ferroelectric orthorhombic HfO<sub>2</sub>, point defect Vac<sub>Hf</sub>, total magnetic moment 1 μB for q = -1 and 0 μB for q = -2
functional: r²SCAN
remark: such values missed their lab check
photoluminescence linewidth at 0 K for recombination of a conduction-band electron with the defect in charge state -1: 0.59 eV

diamond cubic Si (Fd-3m), interstitial C next to interstitial O, net spin 1 μB at charge +1 and 0 μB at charge 0
functional: r²SCAN
remark: such values missed their lab check
photoluminescence linewidth at 0 K for recombination of a conduction-band electron with the defect in charge state +1: 0.13 eV

4H-SiC, point defect Ag<sub>i</sub>, total magnetization (μB): 1 for q = 0, 0 for q = -1, metastable minimum for q = -1
functional: DD-r2SCAN
remark: one charge is never the lowest (negative U); such values missed their lab check
emission bandwidth at 0 K for hole capture by a center of charge -1: 0.39 eV

beta-Si<sub>3</sub>N<sub>4</sub> (No. 176), point defect As<sub>Si</sub>, total magnetic moment 1 μB for q = -2 and 0 μB for q = -3
functional: DD-r2SCAN
remark: it has rearranged away from the named sites; one charge is never the lowest (negative U); such values missed their lab check
emission bandwidth at 0 K for hole capture by a center of charge -3: 0.58 eV

α-Al<sub>2</sub>O<sub>3</sub> (No. 167), point defect Cr<sub>Al</sub>, total magnetic moment 3 μB for q = 0 and 4 μB for q = -1
functional: HSE06
remark: such values missed their lab check
emission bandwidth at 0 K for hole capture by a center of charge -1: 0.78 eV

Ga1 In1 O4 Zn1 (No. 10), point defect Cr<sub>Ga</sub>, ordered cation arrangement, net magnetization 2 μB (q = +1), 3 μB (q = 0)
functional: HSE06
remark: such values missed their lab check
emission bandwidth at 0 K for hole capture by a center of charge 0: 0.52 eV

wurtzite AlN (No. 186), point defect C<sub>i</sub>, total magnetization (μB): 1 for q = -1, 0 for q = -2, metastable minimum for q = -1
functional: DD-r2SCAN
remark: such values missed their lab check
emission bandwidth at 0 K for hole capture by a center of charge -2: 0.62 eV

Hf1 O4 Zr1 (No. 7), point defect Vac<sub>O</sub>, on the O sublattice with 2 Hf and 2 Zr neighbours, average bond length 2.19 Å, total magnetization 1 μB for q = -1 and 0 μB for q = -2
functional: HSE06
remark: the host also self-traps holes; such values missed their lab check
emission bandwidth at 0 K for hole capture by a center of charge -2: 0.47 eV

zinc-blende SiGe, point defect Ta<sub>Si</sub>, ordered-alloy cell, spin magnetization 0 μB with defect charge +1 and 1 μB with defect charge 0, defect charge +1 taken in a metastable atomic arrangement
functional: r²SCAN
remark: one charge would lose its carrier to a band; such values missed their lab check
photoluminescence linewidth at 0 K for recombination of a conduction-band electron with the defect in charge state +1: 0.06 eV

diamond (C), point defect F<sub>C</sub>, total magnetic moment 1 μB for q = +2 and 0 μB for q = +1
functional: DD-r2SCAN
remark: may be a broken-symmetry spin state; such values missed their lab check
photoluminescence linewidth at 0 K for recombination of a conduction-band electron with the defect in charge state +2: 0.04 eV